Simulation summary

compound, space group, case, theory, result
scheelite-type strontium tungstate, -, -, perturbation theory (r²SCAN+U), electronic dielectric constant supplied to AMSET 3.3
AgGe2As3, Cc, -, r2SCAN, frequency increase Δω of the highest Raman mode on a linear contraction of 1% 11.7 1/cm
Nb2S9, P-1, -, r²SCAN+rVV10, calculated density 3.20 g cm⁻³; formation energy ΔE_cp relative to the most competing phases 26 meV atom⁻¹; cohesive energy (E_coh) 4.43 eV atom⁻¹
Tl2CdGeS4(1 1 0) surface, I-42m, -, r2SCAN, surface formation energy 0.1 J/m²
CdZn2Se3, Cc, -, HSE06, computed minimum direct band gap 2.07 eV; computed E_gap with SO coupling 1.93 eV
TiTa5C6, C2/m, -, r2SCAN, cell volume per atom 11 Å³/atom
ScAlN2, Pmc21, -, "r²SCAN, of the electrons alone, at long wavelengths", index of refraction 2.318; birefringence 0.081
PtSi3P2, P1, -, "an optimally tuned hybrid (PBE-based, with a spin-orbit correction)", computed lowest direct band gap minus fundamental band gap from the optimally tuned hybrid 0.60 eV
SrSn3Se4, R3m, -, HSEsol, computed VBM–CBM gap 0.4 eV
Cd2SnSiAs4, I-4, -, HSE06, computed VBM–CBM gap 0.8 eV
KNi2Ga9, P-62m, spin-orbit: if heavy, r²SCAN with the coupling to phonons, "electronic heat capacity coefficient calculated with r2SCAN, after any correction for spin-orbit interaction 15.51 mJ/(mol K²)"
Ba3Sn2, P4/mbm, -, r2SCAN, elastic modulus (E) 30 GPa
K2Ca2Si2O7, P-31m, (10-10) surface, r2SCAN, surface formation energy 0.9 J/m²
Cu2SiTe2Se, Cmc21, -, r2SCAN, "κ_lat along the a axis at 300 K from the phonon Boltzmann equation in r2SCAN 4.92 W m⁻¹ K⁻¹; BTE-calculated b-direction phonon thermal conductivity κ_ph at 300 K in r2SCAN 4.84 W m⁻¹ K⁻¹; c-axis κ_lat at 300 K from first-principles Boltzmann transport (r²SCAN) 5.14 W m⁻¹ K⁻¹; κ-weighted median phonon MFP (r2SCAN, BTE, 300 K) 120.2 nm; average LTC at 300 K excluding isotope scattering, from r2SCAN Boltzmann transport calculations 5.05 W m⁻¹ K⁻¹; four-phonon (4ph) share of scattering among the phonons responsible for heat transport at 300 K from the Peierls–Boltzmann equation in r2SCAN 13.1 %"
NaTl3Th2Te6, C2/m, -, HSE06, computed minimum direct band gap 1.98 eV
Li2GeTe3, Cmc2_1, -, "derived from AMSET without the carriers' screening of phonons (r²SCAN's bands fitted to HSE06's, with spin-orbit coupling), and from the phonons' Boltzmann equation (r²SCAN)", "figure of merit zT at 600 K and optimal electron doping, with κ_l scaled from its 300 K value 0.655"
CaYSi2, Pmmn, -, r2SCAN, photon-energy span of the hyperbolic band 0.00 eV; chroma √(a*² + b*²) 5; L* 67; a* value 2; b* value -5; smallest principal plasma frequency ħω_p 1.38 eV
LiIrF6, R-3, -, r2SCAN, rigidity modulus 17 GPa; elastic modulus (E) 40 GPa
Zr21S8, I4/m, -, r2SCAN, formation energy from the elements -1.0 eV atom⁻¹
CaMgBi, I4/mmm, -, r²SCAN+rVV10, second-highest principal plasma energy divided by the highest 0.90; solar-weighted absorptance of a planar surface 56 %; visible light transmittance of a film 10 nm thick 25 %; plasmonic figure of merit −ε′/ε″ at 633 nm 0.00; reflectance at 633 nm 45 %; polarised reflectance contrast ΔR at 633 nm 1 points
Fe5Ir, P-3m1, -, r2SCAN, magnetic moment 2.4 μ_B/atom
In2Ga4O9, C2/m, temperature: 300, r2SCAN, "lattice contribution to the thermal conductivity at 300 K, maximized over direction (Boltzmann equation, r2SCAN functional) 14.94 W m⁻¹ K⁻¹; average LTC at 300 K excluding isotope scattering, from r2SCAN Boltzmann transport calculations 11.80 W m⁻¹ K⁻¹; four-phonon (4ph) share of scattering among the phonons responsible for heat transport at 300 K from the Peierls–Boltzmann equation in r2SCAN 4.2 %; κ-weighted median phonon MFP (r2SCAN, BTE, 300 K) 100.1 nm; κ_lat along the a axis at 300 K from the phonon Boltzmann equation in r2SCAN 9.13 W m⁻¹ K⁻¹; BTE-calculated b-direction phonon thermal conductivity κ_ph at 300 K in r2SCAN 14.94 W m⁻¹ K⁻¹"
Bi2SeS2, R-3m, -, strained cells' stresses (r²SCAN+rVV10), longitudinal modulus M passed to AMSET 62 GPa
Mg3ZnSe4, Pmn21, temperature: 300, r2SCAN, "lattice contribution to the thermal conductivity at 300 K, maximized over direction (Boltzmann equation, r2SCAN functional) 12.51 W m⁻¹ K⁻¹; average LTC at 300 K excluding isotope scattering, from r2SCAN Boltzmann transport calculations 13.01 W m⁻¹ K⁻¹; four-phonon (4ph) share of scattering among the phonons responsible for heat transport at 300 K from the Peierls–Boltzmann equation in r2SCAN 14.8 %; κ-weighted median phonon MFP (r2SCAN, BTE, 300 K) 123.7 nm; κ_lat along the a axis at 300 K from the phonon Boltzmann equation in r2SCAN 12.21 W m⁻¹ K⁻¹; BTE-calculated b-direction phonon thermal conductivity κ_ph at 300 K in r2SCAN 12.25 W m⁻¹ K⁻¹"